Computed values

compound, system, theory, remark, result
"rearranged form of amorphous HfO2 with F, then modified (added HF: 1.7 per nm²)", "recoil ejection of H2O from the surface, kick along the outward normal to the group H2O as a whole, which has 1 O-Hf bond to the surface and whose O lies 0.58 Å below the highest atom, 1.19 nm² cell at 0 K", r2SCAN molecular dynamics, "not checked against measurements; may be off, as the trajectory didn't conserve energy well; a learned potential made the glass", estimated outward kinetic energy of the ejected H2O after a recoil of 1.717 eV 0.07 eV
α-cristobalite SiO2(101) with 4.9 single silanols per nm², "band of the Si-O stretch of OH bonded to Si (2 modes per cell) at the reacting site before the step O-Ru(EtCp)* + N2H4 → O-Ru(NHNH2)* + EtCpH (earlier: Ru(EtCp)(dmpd) binds at O-H and loses dmpd as Hdmpd; dmpd = 2,4-dimethylpentadienyl), 1.6 nm² cell", r2SCAN+rVV10, such values missed their lab check in r2SCAN+rVV10, intensity-weighted average harmonic wavenumber 919 cm^-1; harmonic wavenumber ν̃ of the deuterated analogue (D instead of H) 923 cm^-1